oxidation by aqueous ClO⁻ of the Si–H bond in silicon modeled as a Si(SiH₃)₂(OH)–H cluster, 3 further explicit waters, etchant at 1 mol/L, multistep oxidation; LC-ωPBE-D3(BJ)/SMD//B3LYP-D4 (remark: this method missed its lab check; the change with temperature is unreliable; only the oxidant's O transfer was searched, and its Cl transfer may be much faster); decadic logarithm of the Eyring–Polanyi rate per bond in s⁻¹ at 80 °C with etchant at 1 mol dm⁻³ -2.9
amorphous In-Zn oxide (In:Zn = 5:1), O atom (neighbours Zn at 2.03 Å (which has 4 O), In at 2.15 Å (6 O), In at 2.15 Å (6 O), In at 2.39 Å (6 O)), defect-free, quenched sample 4, 1 eV broadening, energy scale calibrated to ZnO's measured peak; r2SCAN with half a core hole (remark: such values missed their lab check; a learned potential made the glass); rising-edge energy at 0.25 Mb in the O K-edge absorption spectrum 531.14 eV; intensity-weighted mean energy of the O K-edge absorption (528–548 eV) 538.19 eV; O K-edge XAS peak position (1st of 3 peaks) 532.8 eV; position of the 2nd of 3 oxygen K-edge absorption peaks 537.1 eV; position of the 3rd of 3 oxygen K-edge X-ray absorption peaks 539.3 eV